First-principles data

Task: estimate the HSE06@PBE result for monoclinic lanthanum yttrium tantalum oxide LaYTa₂O₈ (space group P2).
Answer: calculated band gap Eg 5.9 eV

Q: What does PBE+D3(BJ)-ATM give for tetragonal hafnium titanate (space group I4₁/amd)?
A: The calculated band gap Eg is 3.6 eV.
In experiments on HfTiO4 (orthorhombic, Pbcn), the optical gap is 3.42 eV (film, annealed, indirect allowed transition, XPS Hf:Ti 0.38:0.62, optical absorption).

Q: What does DFT (r2SCAN) give for tetragonal Zr₂SnCGe₂ (space group I4̄m2) ((001) plane strained biaxially by -3%)?
A: The calculated band gap Eg is 0.0 eV.

Task: estimate the PW91 result for B1 indium(III) nitride (cell parameters taken from ScN).
Answer: calculated band gap Eg 0.7 eV
As measured, unstrained InN (phase not stated) has a band gap of 0.7 eV (approximate, revised value).